Simulation summary

monoclinic TlBi5B10O24 (Pc, monoclinic) was studied in HSE06+D3, where its net magnetic moment μ equals 0.0 μ_B/atom.

tetragonal calcium metasilicate perovskite (I4/mcm, tetragonal) was studied in r²SCAN, where its net magnetic moment μ equals 0.0 μ_B/atom.

cubic Sc4As3Te (Pm-3m, cubic) was studied in r2SCAN+rVV10, where its net magnetic moment μ equals 0.0 μ_B/atom.

orthorhombic Er3RhB4 (Pmmm, orthorhombic) was studied in GGA-PBEsol (remark: 4f moments left out), where its net magnetic moment μ equals 0.0 μ_B/atom.

Within r²SCAN, Ni5Zn3Ga2 (Cmmm) is found to have a net magnetic moment μ of 0.0 μ_B/atom.

BaNbSbO6 (P312) was studied in r²SCAN, where its net magnetic moment μ equals 0.0 μ_B/atom.

Within r2SCAN+rVV10, low-temperature germanium disulfide (Fdd2, orthorhombic) is found to have a net magnetic moment μ of 0.0 μ_B/atom.

orthorhombic La16Rh15In8B (Imm2, orthorhombic) was studied in GGA-PBEsol, where its net magnetic moment μ equals 0.0 μ_B/atom.